Simulation summary

HfPt₄Se₉Te (space group P3m1, No. 156)
functional: BEEF-vdW
formation energy: -0.5 eV/atom

HgGaAlTe₂SSe (space group P1, No. 1)
functional: SevenNet-l3i5+D3(BJ) (machine-learned potential)
formation energy: -0.5 eV/atom

CsSbCl₆ (space group R3̄, No. 148)
functional: PET-OMat-S (machine-learned potential)
formation energy: -1.3 eV/atom

Na₂Rb₂SSe (space group P4mm, No. 99)
functional: DFT-HSE06
formation energy: -0.9 eV/atom

Y₂LuGaN (yttrium lutetium gallium nitride) (space group P4/mmm, No. 123)
functional: DFT-HSE06
remark: doubtful: it includes the strain energy of another functional's geometry
formation energy: -1.1 eV/atom

Cs2SiP2 (space group Ibam)
functional: r2SCAN+D4
remark: doubtful: it includes the strain energy of another functional's geometry
formation energy: -0.6 eV/atom

Hf₂TiTe₃H₆ (space group Cm, No. 8)
functional: DFT (LDA)
remark: doubtful: it includes the strain energy of another functional's geometry
formation energy: -0.6 eV/atom

BaCuNiGa (space group R3m)
functional: DFT-HSE06
formation energy: -0.2 eV/atom

Ca₂CuZn₃ intermetallic (space group R3̄m, No. 166)
functional: TPSS
formation energy: -0.2 eV/atom

Nb₃C₂P (space group P6₃/mmc, No. 194)
functional: DFT-r2SCAN
formation energy: -0.8 eV/atom

Ta3Si2 (space group P4/mbm)
functional: r2SCAN+D3(BJ)
formation energy: -0.6 eV/atom

MgCd₃S₂Te₂ (space group Pm, No. 6)
functional: DFT-PBEsol
formation energy: -0.6 eV/atom

HgPb₄S₅ (mercury lead sulfide) (space group R3̄m, No. 166)
functional: DFT-PBEsol
formation energy: -0.4 eV/atom

TiPdCuAu intermetallic (space group I4̄m2, No. 119)
functional: SevenNet-0 (machine-learned potential)
formation energy: -0.4 eV/atom

PdPt4Ag4 (space group I4/mmm)
functional: SG4
formation energy: 0.0 eV/atom

B2NP (space group Pmc21)
functional: DFT-r2SCAN
formation energy: -0.4 eV/atom